At the a learned potential level, amorphous Si₀.₄₂Sr₀.₃₄Al₀.₂₄O₁.₅₄ shows a density (d) of 3.239 g cm⁻³, an atomic density of 68.138 atoms/nm³ and a ⟨CN_cation⟩ of 5.024. At the r²SCAN+rVV10 level, amorphous Ge₀.₂₉Sb₀.₃₄Te₀.₃₇ (remark: a learned potential made the glass) shows a volumetric mass density of 5.77 g cm⁻³. At the r²SCAN+rVV10 level, amorphous Si79Al21 oxynitride with 27% N (remark: a learned potential made the glass) shows a volumetric mass density of 2.56 g cm⁻³. According to r²SCAN+rVV10, amorphous Si₀.₆₅La₀.₃₅O₁.₈₂₅ (remark: a learned potential made the glass) has a volumetric mass density of 3.98 g cm⁻³. According to r²SCAN+rVV10, amorphous Si₀.₇₅Mg₀.₂₅O₁.₇₅ (remark: a learned potential made the glass) has a mass per unit volume of 2.466 g cm⁻³, an E of 78.815 GPa, a ⟨CN_cation⟩ of 4.148, an average bond length of 1.734 Å and an energy of formation from the elements of -2.953 eV atom⁻¹. At the r²SCAN+rVV10 level, amorphous B₀.₅₇Al₀.₄₃O₁.₅ (remark: a learned potential made the glass) shows a mass per unit volume of 2.465 g cm⁻³, an E of 82.033 GPa, a ⟨CN_cation⟩ of 3.721, an average bond length of 1.603 Å and an energy of formation from the elements of -2.797 eV atom⁻¹. According to r²SCAN+rVV10, amorphous Ge₀.₂₃Sb₀.₂₃Te₀.₅₄ (remark: a learned potential made the glass) has a mass per unit volume of 5.724 g cm⁻³, an E of 24.237 GPa, a mean coordination number ⟨r⟩ of 2.827, an average bond length of 2.818 Å and an energy of formation from the elements of 0.033 eV atom⁻¹. According to r²SCAN+rVV10, amorphous SiAlTiO$_x$ (Si:Al:Ti = 77:16:7) (remark: a learned potential made the glass) has a mass per unit volume of 2.296 g cm⁻³, an E of 68.154 GPa, a ⟨CN_cation⟩ of 4.039, an average bond length of 1.657 Å and an energy of formation from the elements of -2.988 eV atom⁻¹. According to r²SCAN+rVV10, amorphous Hf₀.₆₇Mg₀.₃₃O₁.₆₇ (remark: a learned potential made the glass) has a mass per unit volume of 7.998 g cm⁻³, an E of 145.220 GPa, a ⟨CN_cation⟩ of 5.902, an average bond length of 2.089 Å and an energy of formation from the elements of -3.525 eV atom⁻¹. At the r²SCAN+rVV10 level, amorphous In42Sn40W18 oxide (remark: a learned potential made the glass) shows a volumetric mass density of 6.71 g cm⁻³. According to r²SCAN+rVV10, amorphous Al₀.₆₁Si₀.₃₉O₁.₆₉₅ (remark: a learned potential made the glass) has a mass per unit volume of 2.747 g cm⁻³, an E of 109.245 GPa, a ⟨CN_cation⟩ of 4.273, an average bond length of 1.737 Å and an energy of formation from the elements of -3.074 eV atom⁻¹. According to r²SCAN+rVV10, amorphous Zr₀.₆₁Si₀.₂₉Y₀.₁O₁.₉₅ (remark: a learned potential made the glass) has a volumetric mass density of 4.50 g cm⁻³. According to r²SCAN+rVV10, amorphous Zr₀.₆₉Y₀.₃₁O₁.₈₄₅ (remark: a learned potential made the glass) has a mass per unit volume of 5.394 g cm⁻³, an E of 121.183 GPa, a ⟨CN_cation⟩ of 6.454, an average bond length of 2.187 Å and an energy of formation from the elements of -3.719 eV atom⁻¹. At the a learned potential level, amorphous Si₀.₆₉La₀.₃₁O₁.₈₄₅ shows a density (d) of 3.558 g cm⁻³, an atomic density of 66.291 atoms/nm³ and a ⟨CN_cation⟩ of 4.880. According to r²SCAN+rVV10, amorphous Sb₀.₂₄Se₀.₇₆ (remark: a learned potential made the glass) has a volumetric mass density of 4.84 g cm⁻³. At the DFT (r2SCAN) level, amorphous Fe₀.₅₉Si₀.₁₈P₀.₂₃ (remark: a learned potential made the glass) shows a volumetric mass density of 6.34 g cm⁻³.